{"compound": "RbSrRhF6", "space_group": "F-43m", "method": "GW (G0W0 from r2SCAN)", "calculated band-gap energy [eV]": 6.21}